{"compound": "ordered Ta0.5Nb0.5SnS2Se2", "space_group": "P-1", "method": "r²SCAN+SOC", "remark": "doubtful: it includes the strain energy of another functional's geometry", "enthalpy of formation [eV per atom]": -0.72}
{"compound": "TaNb4Si3", "space_group": "I4/mcm", "method": "hybrid DFT (HSE06)", "remark": "doubtful: it includes the strain energy of another functional's geometry", "enthalpy of formation [eV per atom]": -0.75}
{"compound": "EuZnSbF", "space_group": "P4/nmm", "method": "hybrid DFT (HSE06)", "remark": "doubtful: it includes the strain energy of another functional's geometry", "enthalpy of formation [eV per atom]": -1.86}
{"compound": "Pb2Sn2SeTe3", "space_group": "R3m", "method": "PET-OMat-S (machine-learned potential)", "enthalpy of formation [eV per atom]": -0.39}